{"compound": "Sc2S3", "space_group": "P-3m1, #164", "system": "atomically thin sheet, N = 2 layers", "method": "MACE-MPA-0+D3(BJ) (machine-learned potential)", "cleavage energy Ecl [J/m²]": 0.33}